With DD-PBE0 on HSE06 geometries, we obtain for Cl on O's site next to Sc on Zr's site in monoclinic ZrO2 (P21/c) (charge -1, spin 1/2, on the O site with 3 Zr at a mean 2.09 Å, about C1 symmetry, nucleus: Zr with 7 O at 2.07 to 2.28 Å, 3.14 Å from the atom with the most spin) (remark: hardly checked against measurements for such a metal; the orbital term is left out, and may be large; the isotropic part lacks core polarization) a b(⁹¹Zr) (axial hf coupling, A∥ = a + 2b) of -6.95 MHz.